formula  case  theory  remark  result
free-standing (001) slab of monoclinic (P21/c) ZrO₂ with 6 cation layers  1 La_Zr and 1 H_i in a bare 2×1 cell of 54 Å², dopants in the innermost layers  r2SCAN+rVV10  not checked against measurements  solution energy with chemical potentials set by H₂O, hexagonal La₂O₃ and monoclinic ZrO₂ 0.159 eV per La; absolute change on doping in the vacuum-level difference between the two faces 0.17 eV
unsupported 6-cation-layer (111) slab cleaved from ferroelectric o-Hf₀.₅Zr₀.₅O₂ (Pca21)  P along c, Hf and Zr in alternate planes, 1×2 periodicity, 2 OH⁻ on the positive polar surface and 2 H⁺ on the negative polar surface, doping 2 La_Hf and 1 V_O per 91 Å², dopant sites in the central layers  PBEsol on r2SCAN+rVV10 geometries  not checked against measurements  La solution energy with hexagonal La₂O₃ as reactant and monoclinic HfO₂ as product 0.657 eV per La